* K5AuO2Se [P4/mmm]: DFT-PBEsol (remark: without LO-TO splitting) top zone-centre optical mode 607 cm^-1
* ZrFe2Sn [Fm-3m]: DFT-PBEsol (remark: without LO-TO splitting) top zone-centre optical mode 242 cm^-1
* EuPdRuGe2 [I-4m2]: MACE-MPA-0 (machine-learned potential) (remark: without LO-TO splitting) top zone-centre optical mode 225 cm^-1
* Ca3Sc2O6 [I4/mmm]: SG4 (remark: without LO-TO splitting) top zone-centre optical mode 709 cm^-1
* Mo2RhCo [P4/mmm]: MACE-MPA-0 (machine-learned potential) (remark: without LO-TO splitting) top zone-centre optical mode 206 cm^-1
* Mg3Hg3Se2Te4 [P3m1]: DFT-r2SCAN (remark: without LO-TO splitting) top zone-centre optical mode 300 cm^-1
* NiAu5Ag2 [I4/mmm]: DFT-PBEsol (remark: without LO-TO splitting) top zone-centre optical mode 172 cm^-1
* C28H16S2 [P21/c], under 4.5 GPa pressure: PET-OMAD-S+D3(BJ) (machine-learned potential) (remark: without LO-TO splitting) top zone-centre optical mode 3189 cm^-1
* SrMgS2O8 [R-3]: DFT-PBEsol (remark: without LO-TO splitting) top zone-centre optical mode 1129 cm^-1
* AgCuZn4 [C2/m]: PET-OMAD-S (machine-learned potential) (remark: doubtful: it relaxed to a cell whose proportions differ from the given one's by over 8%; without LO-TO splitting) top zone-centre optical mode 204 cm^-1
* Ba4Co [Pm-3m]: DFT-PBEsol (remark: without LO-TO splitting) top zone-centre optical mode 94 cm^-1
* Na2InBiBr6 [R3]: DFT-PBEsol (remark: without LO-TO splitting) top zone-centre optical mode 156 cm^-1